With PET-OMat-S (machine-learned potential), we obtain for Sc2TiSe4 (scandium titanium selenide) (#65) a volume of 22.3 A^3/atom.